Calculated properties

crystal	symmetry	system	lab value	functional	remark	result
pyrite-type AuSb2	-	-	-	DFT (r2SCAN)	-	direction-averaged coefficient of linear thermal expansion (CLTE) at 300 K 10.7 ×10⁻⁶ K⁻¹; mean coefficient of linear thermal expansion from 300 to 1000 K 11.0 ×10⁻⁶ K⁻¹; α_L (full QHA, 300 K) 11.4 ×10⁻⁶ K⁻¹; electronic part of the thermal expansion 0.1 ×10⁻⁶ K⁻¹; average Gruneisen parameter at 300 K 1.60; (∂P/∂T)_V at 300 K 2.6 MPa/K
Na3SbS4	I-43m	holes	-	r2SCAN+SOC	-	peak thermoelectric power factor per relaxation time at 300 K 13 ×10¹⁰ W/(m K² s); peak thermoelectric power factor per relaxation time at 600 K 35 ×10¹⁰ W/(m K² s); peak thermoelectric power factor per relaxation time at 900 K 52 ×10¹⁰ W/(m K² s)
Cs6OCl4	R-3c, No. 167	-	-	r2SCAN+rVV10	-	mass-specific isochoric heat capacity at 298 K 0.281 J/g·K
Ca2ZnSi2O7	P-421m	electrons	-	r2SCAN+SOC	-	Seebeck coefficient α for a doping density of 1e+18/cm³ at 300 K -399 μV K⁻¹; Seebeck coefficient α for a doping density of 1e+19/cm³ at 300 K -209 μV K⁻¹; Seebeck coefficient α for a doping density of 1e+20/cm³ at 300 K -67 μV K⁻¹
C3H5N5O3Zn	Cc	-	-	r2SCAN and r2SCAN+rVV10	-	highest longitudinal-optic (LO) polar mode frequency 3462 cm⁻¹
BaCrS2	P4/nmm, No. 129	-	-	DFT (r2SCAN)	-	lattice vibrational free energy at 50 K 31 meV atom⁻¹; lattice vibrational free energy at 100 K 27 meV atom⁻¹; lattice vibrational free energy at 200 K 7 meV atom⁻¹; lattice vibrational free energy at 298 K -24 meV atom⁻¹; lattice vibrational free energy at 600 K -161 meV atom⁻¹; lattice vibrational free energy at 1000 K -402 meV atom⁻¹
NaBa4CuO4(CO3)2	I-42m, No. 121	-	-	DFT (r2SCAN)	-	formation enthalpy -2.30 eV per atom
Cd2GeSiP4	I-4, No. 82	-	-	DFT (r2SCAN)	-	maximum phonon wavenumber 480 cm⁻¹; maximum longitudinal phonon frequency at the Gamma point 480 cm⁻¹; average phonon frequency ⟨ω⟩ 243 cm⁻¹; Debye temperature from the mean phonon frequency 466 K; maximum phonon gap width Δω_max 63 cm⁻¹; zero-point energy 45.2 meV atom⁻¹
cubic Laves phase HfW2	-	-	-	PBEsol+SOC	-	energy of the highest-frequency phonon mode 34 meV
normal spinel MgAl2O4	-	n-type carriers	-	r2SCAN+SOC	-	peak thermoelectric power factor per relaxation time at 300 K 2.6 ×10¹⁰ W/(m K² s); peak thermoelectric power factor per relaxation time at 600 K 7.2 ×10¹⁰ W/(m K² s); peak thermoelectric power factor per relaxation time at 900 K 13 ×10¹⁰ W/(m K² s)
Ba3Zn5In2O11	F-43m, No. 216	-	-	DFT (r2SCAN)	-	energy above hull (E_hull) 0.0 meV atom⁻¹; atomisation energy per atom 4.43 eV per atom; ρ_calc 6.38 g/cm3
Tb3WO6(BO3)	P6_3, No. 173	-	-	DFT (r2SCAN)	-	n (E ⊥ c) 2.023; refractive index n_c (E ∥ c) 2.050
LiDyO2	P2_1/c, No. 14	-	-	DFT (r2SCAN)	-	highest longitudinal-optic (LO) polar mode frequency 709 cm⁻¹
Ba8Bi4H2O	I4/mmm, No. 139	n-type carriers	-	r2SCAN+SOC	The undoped crystal's own electrons and holes change the coefficient by 10 μV/K or more up to 10¹⁸ per cm³ at 600 K and up to 10¹⁹ at 900 K, and the second set's often at heavier doping and lower temperature too. Those values, of which some even have their sign reversed, hang on the gap, and on giving electrons and holes the same relaxation time. r2SCAN usually makes a gap too narrow. HSE06 gives these bands a gap of 0.47 eV	Seebeck coefficient α for a doping density of 1e+18/cm³ at 300 K -338 μV K⁻¹; Seebeck coefficient α for a doping density of 1e+19/cm³ at 300 K -166 μV K⁻¹; Seebeck coefficient α for a doping density of 1e+20/cm³ at 300 K -86 μV K⁻¹; Seebeck coefficient α for a doping density of 1e+21/cm³ at 300 K -42 μV K⁻¹
Ti5S8	C2/m, No. 12	-	-	DFT (r2SCAN)	-	relative change in cell parameter a (%) for a relative volume change of 1% 0.37; per cent change in b-axis length for a unit-cell volume change of 1 per cent 0.32; percent change in lattice parameter c per 1% change in volume 0.32
La2Si2O7	P1, No. 1	p-type transport	-	r2SCAN+SOC	The holes are so heavy that they may hop rather than move in bands, which the calculation assumes	peak thermoelectric power factor per relaxation time at 300 K 6.2 ×10¹⁰ W/(m K² s); peak thermoelectric power factor per relaxation time at 600 K 6.2 ×10¹⁰ W/(m K² s); peak thermoelectric power factor per relaxation time at 900 K 6.5 ×10¹⁰ W/(m K² s)
MgZnSn2As4	I-4, No. 82	p-type transport	-	HSE06+SOC	-	peak thermoelectric power factor per relaxation time at 300 K 7.7 ×10¹⁰ W/(m K² s); peak thermoelectric power factor per relaxation time at 600 K 28 ×10¹⁰ W/(m K² s); peak thermoelectric power factor per relaxation time at 900 K 54 ×10¹⁰ W/(m K² s)
CsUO3Cl	P2_1/m, No. 11	-	-	DFT (r2SCAN)	-	avg. on-site spring constant k of Cs 31 N/m; avg. on-site spring constant k of U 683 N/m; avg. on-site spring constant k of O 204 N/m; avg. on-site spring constant k of Cl 43 N/m
MAX-phase V2GaC	-	Ga 2p core level, reference: gallium, in space group 64	-	DFT (r2SCAN)	-	binding energy relative to the Fermi level 1116.16 eV; shift in binding energy -0.24 eV; initial-state contribution to the binding energy shift -0.30 eV; screening contribution to the core-level shift 0.06 eV
Ruddlesden-Popper Ba3Zr2S7	I4/mmm, No. 139	-	-	r2SCAN+SOC	The undoped crystal's own electrons and holes change the coefficient by 10 μV/K or more up to 10¹⁸ per cm³ at 600 K and up to 10¹⁹ at 900 K, and the second set's often at heavier doping and lower temperature too. Those values, of which some even have their sign reversed, hang on the gap, and on giving electrons and holes the same relaxation time. r2SCAN usually makes a gap too narrow. HSE06 gives these bands a gap of 1.24 eV	undoped conductivity σ divided by scattering time τ at 600 K 0.0052 ×10¹⁸ per Ω m s; undoped conductivity σ divided by scattering time τ at 900 K 0.12 ×10¹⁸ per Ω m s
Sr2ZnWO6	P21/c	-	Sr(Zn0.5W0.5)O3 (alloy, P21/c): static permittivity 27.5 (ceramic, microwave frequency)	DFT (r2SCAN)	-	static dielectric constant κ 28.2
Cu3Au-type NbIr3	-	at 600 K	-	DFT (r2SCAN)	-	ω at 50% κ_ph accumulation 119 cm⁻¹; ω at 90% κ_ph accumulation 164 cm⁻¹
cubic perovskite SrGeO3	-	-	-	DFT (r2SCAN)	-	effective longitudinal optical phonon frequency 75 meV
CaIn2S4	Cccm	at 300 K	-	DFT (r2SCAN)	-	a-axis lattice thermal conductivity of a single 100 nm grain 2.0 W/m-K; κ_L ∥ b (within one 100 nm grain) 0.86 W/m-K; grain-interior phonon thermal conductivity parallel to c at 100 nm grain size 0.87 W/m-K